DFT results

rhombohedral indium gallium zinc oxide [R3m], antimony on the indium site, ordered model, charge +2, no free-carrier scattering, 1e20 defects/cm³, averaged over directions by PBEsol (partly with r2SCAN force constants) + T-matrix and Boltzmann transport (remark: the same calculation in r2SCAN missed its lab check on dopants that give free carriers; the defect's scattering is probably a little low; the real, disordered material conducts heat much less well) → LTC at room temperature with the defect modelled solely by changes in interatomic force constants 21.1 W/(m·K)
gallium phosphide, magnesium on the gallium site, charge -1, no free-carrier scattering, 1e20 defects/cm³ by PBEsol (partly with r2SCAN force constants) + T-matrix and Boltzmann transport (remark: the same calculation in r2SCAN missed its lab check on dopants that give free carriers; the defect's scattering is probably a little low) → LTC at room temperature with the defect modelled solely by changes in interatomic force constants 51.2 W/(m·K)
diamond cubic Si [Fd-3m], interstitial N, neutral, 1 unpaired electron by HSE06 (partly with r2SCAN force constants) + T-matrix and Boltzmann transport (remark: the same calculation in r2SCAN missed its lab check; leaves out scattering by the defect's spin or reorientation; from a small supercell, whose images affect the defect strongly) → phonon thermal conductivity at room temperature and a defect density of 1 × 10¹⁷ cm⁻³ 174 W/(m·K), lattice thermal conductivity (LTC) with 1 × 10^18 defects/cm^3 at room temperature 172 W/(m·K), phonon thermal conductivity at room temperature and a defect density of 1 × 10¹⁹ cm⁻³ 156 W/(m·K), lattice thermal conductivity at room temperature for a defect concentration of 1 × 10²⁰ cm⁻³ 105 W/(m·K), phonon thermal conductivity at room temperature and a defect density of 1 × 10²¹ cm⁻³ 50.2 W/(m·K)
3C-SiC [F-43m], Ca on Si's site, charge -1, 1 unpaired electron, no free-carrier scattering, 1e20 defects/cm³ by HSE06 (partly with r2SCAN force constants) + T-matrix and Boltzmann transport (remark: the same calculation in r2SCAN missed its lab check on dopants that give free carriers; leaves out scattering by the defect's spin or reorientation; may not be converged in the phonon mesh; from a small supercell, whose images affect the defect strongly) → κL (300 K, defect mass perturbation only) 451 W/(m·K)
alpha-Al2O3 [R-3c], In on Al's site, charge -2, In relaxed off the site, no free-carrier scattering, 1e20 defects/cm³, averaged over directions by PBEsol (partly with r2SCAN force constants) + T-matrix and Boltzmann transport (remark: the same calculation in r2SCAN missed its lab check on dopants that give free carriers; may not be converged in the phonon mesh) → κL (300 K, defect mass perturbation only) 28.3 W/(m·K)
BN [F-43m], As on N's site, neutral, 1e20 defects/cm³ by PBEsol (partly with r2SCAN force constants) + T-matrix and Boltzmann transport (remark: the same calculation in r2SCAN missed its lab check) → lattice thermal conductivity at room temperature with a boundary scattering length of 20 nm 56.6 W/(m·K), lattice thermal conductivity at room temperature with a boundary scattering length of 100 nm 133 W/(m·K), lattice thermal conductivity at room temperature with a boundary scattering length of 1000 nm 224 W/(m·K)
zinc blende GeSi, nitrogen on the germanium site, ordered model, charge -1, N relaxed off the site, no free-carrier scattering by r2SCAN + T-matrix and Boltzmann transport (remark: this method missed its lab check on dopants that give free carriers; rough, as it's largely extrapolated to long waves; the real, disordered material conducts heat much less well; its structure depends on the supercell's size) → phonon thermal conductivity at room temperature and a defect density of 1 × 10²¹ cm⁻³ 9.11 W/(m·K)
gallium arsenide, chlorine on the arsenic site, charge +2, no free-carrier scattering by r2SCAN + T-matrix and Boltzmann transport (remark: this method missed its lab check on dopants that give free carriers; the defect's scattering is probably a little low; rough, as a distortion around the defect is nearly unstable) → phonon thermal conductivity at room temperature and a defect density of 1 × 10¹⁷ cm⁻³ 42.4 W/(m·K), lattice thermal conductivity (LTC) with 1 × 10^18 defects/cm^3 at room temperature 41.3 W/(m·K), phonon thermal conductivity at room temperature and a defect density of 1 × 10¹⁹ cm⁻³ 34.8 W/(m·K), lattice thermal conductivity at room temperature for a defect concentration of 1 × 10²⁰ cm⁻³ 19.4 W/(m·K), phonon thermal conductivity at room temperature and a defect density of 1 × 10²¹ cm⁻³ 7.01 W/(m·K)
cubic diamond (carbon), substitutional bismuth impurity, charge +1, no free-carrier scattering, 1e20 defects/cm³ by r2SCAN + T-matrix and Boltzmann transport (remark: this method missed its lab check on dopants that give free carriers) → lattice thermal conductivity at room temperature with a boundary scattering length of 20 nm 61.4 W/(m·K), lattice thermal conductivity at room temperature with a boundary scattering length of 100 nm 162 W/(m·K), lattice thermal conductivity at room temperature with a boundary scattering length of 1000 nm 286 W/(m·K)
β-silicon nitride, lanthanum on the silicon site, charge -1, La relaxed off the site, like an interstitial beside a vacancy, no free-carrier scattering, 1e20 defects/cm³, averaged over directions by PBEsol (partly with r2SCAN force constants) + T-matrix and Boltzmann transport (remark: the same calculation in r2SCAN missed its lab check on dopants that give free carriers; the defect's scattering is probably a little low; this method makes the pure crystal's conductivity far too high) → LTC at room temperature with the defect modelled solely by changes in interatomic force constants 61.4 W/(m·K)
monoclinic zirconia [P21/c], tin on the zirconium site, neutral, 1e20 defects/cm³, averaged over directions by PBEsol (partly with r2SCAN force constants) + T-matrix and Boltzmann transport (remark: the same calculation in r2SCAN missed its lab check; the host's anharmonic force constants fit less well than usual) → κL (300 K, defect mass perturbation only) 10.6 W/(m·K), LTC at room temperature with the defect modelled solely by changes in interatomic force constants 10.3 W/(m·K)
MgO [Fm-3m], Au on Mg's site, charge +1, 2 unpaired electrons, no free-carrier scattering, 1e20 defects/cm³ by HSE06 (partly with r2SCAN force constants) + T-matrix and Boltzmann transport (remark: the same calculation in r2SCAN missed its lab check on dopants that give free carriers; leaves out scattering by the defect's spin or reorientation) → κL (300 K, defect mass perturbation only) 42.0 W/(m·K)